[r²SCAN] ScZrGa in I4mm: mean net atomic charge of Sc from Bader analysis = 1.25 e, mean net atomic charge of Zr from Bader analysis = 0.10 e, mean net atomic charge of Ga from Bader analysis = -1.35 e
[r²SCAN] Pd9PtSb2 in P4/mmm: mean net atomic charge of Pd from Bader analysis = -0.12 e, mean net atomic charge of Pt from Bader analysis = -0.29 e, mean net atomic charge of Sb from Bader analysis = 0.68 e
[r²SCAN] Ca3Pd2Au2Ge4 in Immm: mean net atomic charge of Ca from Bader analysis = 1.46 e, mean net atomic charge of Pd from Bader analysis = -0.62 e, mean net atomic charge of Au from Bader analysis = -1.12 e, mean net atomic charge of Ge from Bader analysis = -0.22 e
[r²SCAN] MgGaAl2 in P4/mmm: mean net atomic charge of Mg from Bader analysis = 1.57 e, mean net atomic charge of Ga from Bader analysis = -1.17 e, mean net atomic charge of Al from Bader analysis = -0.20 e
[r²SCAN] Mg7Zn5 in C2/m: mean net atomic charge of Mg from Bader analysis = 1.41 e, mean net atomic charge of Zn from Bader analysis = -1.98 e
[r²SCAN] LaPdZn2Al in Imm2: mean net atomic charge of La from Bader analysis = 1.55 e, mean net atomic charge of Pd from Bader analysis = -1.68 e, mean net atomic charge of Zn from Bader analysis = -0.45 e, mean net atomic charge of Al from Bader analysis = 1.02 e
[r²SCAN] Co6Ge2Si in Amm2: mean net atomic charge of Co from Bader analysis = -0.03 e, mean net atomic charge of Ge from Bader analysis = -0.08 e, mean net atomic charge of Si from Bader analysis = 0.36 e
[r2SCAN+U] CuPtSbO6 in C2/c: mean net atomic charge of Cu from Bader analysis = 1.33 e, mean net atomic charge of Pt from Bader analysis = 1.75 e, mean net atomic charge of Sb from Bader analysis = 3.01 e, mean net atomic charge of O from Bader analysis = -1.02 e
[r²SCAN] Y6Co2Au in Immm: mean net atomic charge of Y from Bader analysis = 1.09 e, mean net atomic charge of Co from Bader analysis = -1.95 e, mean net atomic charge of Au from Bader analysis = -2.68 e
[r2SCAN+U] NiP3O9 in P-1: mean net atomic charge of Ni from Bader analysis = 1.53 e, mean net atomic charge of P from Bader analysis = 3.87 e, mean net atomic charge of O from Bader analysis = -1.46 e
[r²SCAN] Mg6Sn2Si in Immm: mean net atomic charge of Mg from Bader analysis = 1.53 e, mean net atomic charge of Sn from Bader analysis = -3.02 e, mean net atomic charge of Si from Bader analysis = -3.14 e
[r²SCAN] NiPd8Pt2 in C2/m: mean net atomic charge of Ni from Bader analysis = 0.41 e, mean net atomic charge of Pd from Bader analysis = -0.01 e, mean net atomic charge of Pt from Bader analysis = -0.18 e
[r²SCAN] Hf2TiZn in P4/mmm: mean net atomic charge of Hf from Bader analysis = 0.34 e, mean net atomic charge of Ti from Bader analysis = 0.47 e, mean net atomic charge of Zn from Bader analysis = -1.14 e
[r²SCAN] BaCo2S3 in Cmcm: mean net atomic charge of Ba from Bader analysis = 1.56 e, mean net atomic charge of Co from Bader analysis = 0.78 e, mean net atomic charge of S from Bader analysis = -1.04 e
[r2SCAN+rVV10] (S8)3(PBr3) in R3m: mean net atomic charge of P from Bader analysis = 0.92 e, mean net atomic charge of S from Bader analysis = 0.00 e, mean net atomic charge of Br from Bader analysis = -0.31 e
[r²SCAN] LaPtGa2 in Cmcm: mean net atomic charge of La from Bader analysis = 1.55 e, mean net atomic charge of Pt from Bader analysis = -1.48 e, mean net atomic charge of Ga from Bader analysis = -0.03 e
[r²SCAN] Zr6CO2N3 in C2/m: mean net atomic charge of Zr from Bader analysis = 1.89 e, mean net atomic charge of C from Bader analysis = -2.28 e, mean net atomic charge of O from Bader analysis = -1.53 e, mean net atomic charge of N from Bader analysis = -1.99 e
[r²SCAN] NiAsP in P213: mean net atomic charge of Ni from Bader analysis = 0.14 e, mean net atomic charge of As from Bader analysis = 0.06 e, mean net atomic charge of P from Bader analysis = -0.20 e
[r2SCAN+rVV10] C10H21NO3 in P21: mean net atomic charge of C from Bader analysis = 0.13 e, mean net atomic charge of H from Bader analysis = 0.12 e, mean net atomic charge of O from Bader analysis = -1.09 e, mean net atomic charge of N from Bader analysis = -0.49 e
[r²SCAN] Ni5As4 in C2/m: mean net atomic charge of Ni from Bader analysis = 0.11 e, mean net atomic charge of As from Bader analysis = -0.14 e
[r²SCAN] AgScF4 in Cmmm: mean net atomic charge of Ag from Bader analysis = 0.82 e, mean net atomic charge of Sc from Bader analysis = 2.24 e, mean net atomic charge of F from Bader analysis = -0.77 e
[r²SCAN] Sr4GaNbO8 in P21/c: mean net atomic charge of Sr from Bader analysis = 1.61 e, mean net atomic charge of Ga from Bader analysis = 1.83 e, mean net atomic charge of Nb from Bader analysis = 2.81 e, mean net atomic charge of O from Bader analysis = -1.39 e
[r²SCAN] Cs2NiFe(CN)6 in Fm-3m: mean net atomic charge of Cs from Bader analysis = 0.91 e, mean net atomic charge of Ni from Bader analysis = 1.40 e, mean net atomic charge of Fe from Bader analysis = 1.04 e, mean net atomic charge of C from Bader analysis = 0.81 e, mean net atomic charge of N from Bader analysis = -1.52 e
[r2SCAN+rVV10] CaGa2Cl8 in C2/m: mean net atomic charge of Ca from Bader analysis = 1.62 e, mean net atomic charge of Ga from Bader analysis = 1.65 e, mean net atomic charge of Cl from Bader analysis = -0.61 e